DFT results

* BiSbTe3 in P21/m, No. 11, two-dimensional (2D) nanosheet, 2 layers: DFT-LDA cleaving energy 0.3 J/m²
* AcSbOSe2 in P4/nmm, No. 129, two-dimensional (2D) nanosheet, 2 layers: r2SCAN+rVV10 cleaving energy 0.5 J/m²
* Bi3Sb3S4Te5 in P1, No. 1, two-dimensional (2D) nanosheet, 1 layer: rVV10 cleaving energy 0.4 J/m²
* chromium selenide bromide (CrSeBr) in P3m1, No. 156, two-dimensional (2D) nanosheet, 1 layer: DFT-LDA cleaving energy 0.2 J/m²
* Ge2SnF8 in C2/m, sheet, 2 layers: rVV10 cleaving energy 0.3 J/m²
* KOsOBr4 in C2/m, No. 12, two-dimensional (2D) nanosheet, 2 layers: rVV10 (remark: doubtful) cleaving energy 0.3 J/m²
* ScBiTe3 in R3m, sheet, 1 layer: PET-OMAD-S+D3(BJ) (machine-learned potential) cleaving energy 0.8 J/m²
* silicon monotelluride (SiTe) in Cmc21, No. 36, two-dimensional (2D) nanosheet, 2 layers: SCAN+rVV10 cleaving energy 0.3 J/m²
* Ta2MoS5Se in Cm, No. 8, two-dimensional (2D) nanosheet, 2 layers: r2SCAN+D3(BJ) cleaving energy 0.5 J/m²
* TaCoTe5 in Cmcm, No. 63, two-dimensional (2D) nanosheet, 1 layer: r2SCAN+rVV10 cleaving energy 0.4 J/m²
* ZrTi2SnSe8 in C2/m, No. 12, two-dimensional (2D) nanosheet, 1 layer: r2SCAN+D3(BJ) cleaving energy 0.4 J/m²
* thallium oxychloride (TlOCl) in Pmmn, No. 59, two-dimensional (2D) nanosheet, 3 layers: rVV10 cleaving energy 0.3 J/m²